First-principles data

We ran HSE06 on r2SCAN geometries on an O atom (bonded to 3 In at 2.16 to 2.18 Å) in a-In-Zn-O (cation ratio In:Zn = 5:1) (quenched sample no. 5, free of defects) (remark: such values missed their lab check; a learned potential made the glass) and found that its electric quadrupole coupling constant C_Q of the O-17 nucleus is 5.59 MHz.
When an O atom (bonded to 2 In and 1 Ga; 3.97 Å from the defect) at an O vacancy holding two H (charge 0; as two H on metals; the missing O was bonded to 1 In, 1 Ga and 1 Zn; nearest metals Ga at 1.7 Å, Zn at 2.0 Å, In at 2.6 Å, Zn at 3.0 Å and In at 3.6 Å) in low-density amorphous InGaZnO4 (5.24 g/cm³) is calculated with LAK on r2SCAN geometries (remark: such values missed their lab check; a learned potential made the glass; includes a lasting rearrangement of the glass), the electric quadrupole coupling constant C_Q of the O-17 nucleus is 5.51 MHz.
When the gas-phase dissociative ionization e⁻ + NbF4(NHtBu) → NbF4 + NHtBu⁺ (rearranged) + 2 e⁻ is calculated with B2GP-PLYP-D3(BJ)//ωB97X-D3(BJ) (remark: not checked against measurements), the thermodynamic threshold (T = 0 K) is 8.39 eV.
When intact adsorbed Ti(OMe)4 on bare alpha-Al2O3 (0001) (surface coverage 0.73 nm⁻²) is calculated with r2SCAN on r2SCAN+rVV10 geometries, the ΔE_vac relative to the adsorbate-free surface is -0.78 eV.
We ran HISS on a Si vacancy defect near the (001) Si/Si2N2O interface (2.3 Å deep on the Si side of interface 1, 4 Si bonds at the site) (remark: one site in one model; a nearby site is lower; a lower state of another sort isn't counted; includes a wider rearrangement of the stack; not converged with the cell's size; the same calculation in HSE06 missed its lab check) and found that its +2/+1 trap level above the silicon valence band edge is 0.15 eV.
When a surface Ti atom (bonded to 5 O, and to O of the adsorbate; 1.6 Å below the adsorbate-free surface's top heavy atom; one of 2 alike) beside intact adsorbed Si(nPr)(OMe)3 on hydroxylated anatase TiO2(001) surface (4.7 terminal OH/nm²) (surface coverage 0.78 nm⁻²) is calculated with PBEsol ΔSCF on r2SCAN+rVV10 geometries (remark: its lab check passed, but had no case like this; the real surface's full reconstruction is left out; less sure, as electrons probably drifted into a level that the hole pulls down; less sure for a transition metal in a compound), the ΔE_B(Ti 2p3/2) relative to the substrate line is -0.08 eV.
We ran r²SCAN on B_i diffusion in Nb4N3 [I4/mmm] (on the way B takes a site of N and pushes that atom out, at the highest saddle for diffusion in three dimensions, B next to 6 Nb, host N displaced off the lattice sites) and found that its B Bader charge is -1.10 e and its B Bader volume is 10.2 Å^3.
When the aqueous cleavage of the Si-O bond of Si(OH)3-OPO(OH)2 (a cluster model of phosphosilicate glass) by HO2⁻ (keeping its O-O bond) (associative pathway, 3 additional explicit waters, etchant concentration 1 mol/L) is calculated with ωB97M-V/SMD//B3LYP-D4 (remark: this method missed its lab check), the electronic energy of the reactant complex relative to the isolated reactants is -166.1 kJ mol⁻¹, the electronic energy of TS1 (Si–O bond formation and 2 H transfers) relative to the separated reactants is -102.1 kJ mol⁻¹, the electronic energy ΔE of the addition intermediate referenced to the free reactants is -130.0 kJ mol⁻¹, the electronic energy of the second saddle point (Si-O breaking) relative to the separated-reactant asymptote is -114.5 kJ mol⁻¹ and the electronic energy ΔE of the product complex referenced to the free reactants is -147.0 kJ mol⁻¹.